Er2Ir6B(311) surface [Fm-3m] by GGA-PBEsol → surface energy σ 2.78 J/m^2